Computed values

Formula & System & Theory & Remark & d(H–O) at the TS (bond formed) [Å] & d(H–Br) at the TS (bond formed) [Å] & d(Hf–O) at the TS (bond formed) [Å] & Transition-state interatomic distance of the O–H bond broken in the reaction, smaller of two values [Å] & TS bond length of the longer of the two O–H bonds that are cleaved [Å] & d(Hf–Br) at the TS (bond cleaved) [Å] \\
\hline
hydroxylated (101) surface of α-cristobalite SiO2, 4.9 OH nm⁻², all single silanols & reaction O-HfBr3* + H2O + H2O → O-HfBr2(OH)* + HBr + H2O (co-reactant's ligand exchange; following O-H* + HfBr4 → O-HfBr3* + HBr; the grafted Hf is bonded to one O and one OH of the surface), 1.63 nm² cell & r2SCAN+rVV10 & the saddle covers only part of the step & 1.08 & 1.91 & 2.03 & 1.07 & 1.37 & 4.11 \\